Computed values

When tetragonal NbVW [I4mm, No. 107] is calculated with SevenNet-l3i5 (machine-learned potential), the shear modulus (Hill average) is 34.73 GPa, the Young's modulus (Hill average) is 98.81 GPa, the elastic constant C11 is 268.3 GPa, the elastic constant C12 is 174.7 GPa, the elastic constant C13 is 190.7 GPa and the elastic constant C33 is 261.6 GPa. When tetragonal ordered Mg₀.₅Zn₀.₅O [P4̄m2, No. 115] is calculated with GGA-PBEsol, the lowest optical phonon at the zone centre (negative if imaginary) is 111.1 cm⁻¹, the mean lattice thermal conductivity at 300 K is 31.10 W/(m K), the lattice thermal conductivity across the c axis at 300 K is 35.63 W/(m K), the lattice thermal conductivity along the c axis at 300 K is 22.04 W/(m K) and the mean lattice thermal conductivity at 300 K with a single isotope of each element is 33.24 W/(m K). We ran r²SCAN on trigonal ordered Mg₀.₃₇₅Hg₀.₆₂₅S₀.₇₅Se₀.₂₅ [P3m1, No. 156] and found that its volume is 25.6 Å³ per atom. We ran PET-OMat-S (machine-learned potential) on orthorhombic InGaAlAs₃ [Pmm2, No. 25] and found that its volume is 25.5 Å³ per atom. We ran GGA-PBEsol on cubic VNi [Pm3̄m, No. 221] and found that its magnetic moment is 0.58 μB per atom. We ran SCAN+rVV10 on rhombohedral ZnIn₂TiO₆ [R3, No. 146] and found that its volume is 11.5 Å³ per atom. We ran MS2 on hexagonal AlB₂N₃ [P6₃mc, No. 186] ((0001) biaxial strain, ε = -0.5%) and found that its calculated band gap is 4.20 eV. We ran HSE on CsCl-type RhIn [Pm-3m] (-1% biaxial strain in the (001) plane) and found that its density of states within about 0.2 eV of the Fermi level is 0.320 states/eV per atom, its mean Fermi velocity is 6.600 10⁵ m/s, its energy relative to the unstrained cell is -0.498 meV/atom and its mean in-plane stress, positive in tension is 0.679 GPa. We ran HSE on trigonal Nb₂TiSiC₄ [P3m1, No. 156] (shear strain of +3% between the [11̄00] and [0001] directions) and found that its calculated band gap is 0.00 eV. When orthorhombic CsInBr₃ [Imm2, No. 44] (-4.5% (001) biaxial strain, out-of-plane dimension fixed) is calculated with GGA-PBEsol, the static dielectric constant is 5.3. When tetragonal ScRhPt₂ [P4/mmm, No. 123] is calculated with HISS, the bulk modulus is 227 GPa. When orthorhombic Ta₃Ir₅ [Amm2, No. 38] (P = 3 GPa) is calculated with r²SCAN, the volume is 15.2 Å³ per atom. When Mg2CdZnTe4 [Cm] (-1.5% uniaxial strain along [010]) is calculated with r²SCAN, the calculated band gap is 1.90 eV. We ran r²SCAN on Ba2GaTaO6 [Fm-3m] (remark: without LO-TO splitting) and found that its highest zone-center phonon is 790 cm⁻¹. We ran MACE-MPA-0 (machine-learned potential) on orthorhombic V₂Al₅Zn [Cmmm, No. 65] and found that its bulk modulus is 117 GPa. We ran GGA-PBEsol on cubic Na₂LiGaF₆ [Fm3̄m, No. 225] and found that its lowest optical phonon at the zone centre (negative if imaginary) is -118.6 cm⁻¹, its mean electronic relative permittivity is 2.076, its long-wavelength refractive index (mean over directions) is 1.441 and its birefringence (extraordinary less ordinary index) is 0.000. We ran PET-OMAD-S (machine-learned potential) on rhombohedral ordered Mg₀.₂Hg₀.₆Zn₀.₂Te [R3m, No. 160] and found that its lowest optical phonon at the zone centre (negative if imaginary) is 12.59 cm⁻¹. We ran MS2 on CdIn2Te4 [I4/m] (remark: doubtful: it includes the strain energy of another functional's geometry) and found that its formation energy is -0.26 eV per atom. We ran AM05 on hexagonal YHfNi₄Ga₂ [P6̄m2, No. 187] and found that its density of states within about 0.2 eV of the Fermi level is 0.650 states/eV per atom. When trigonal LaAg₂InO₄ [P3̄m1, No. 164] is calculated with SevenNet-0 (machine-learned potential), the elastic constant C44 is 5.34 GPa and the Poisson's ratio (Hill average) is 0.409. We ran HSE on LaLuCu2O2Se2 [P4mm] and found that its calculated smallest direct gap is 2.067 eV. We ran SCAN+rVV10 on cubic ScTiCo₄ [F4̄3m, No. 216] and found that its volume is 12.2 Å³ per atom. We ran PET-OMat-S (machine-learned potential) on orthorhombic TaRu₅ [Cmmm, No. 65] and found that its bulk modulus is 265 GPa. We ran vdW-DF-cx on ScNbO4 [C2/c] (remark: doubtful: it includes the strain energy of another functional's geometry) and found that its formation energy is -3.29 eV per atom.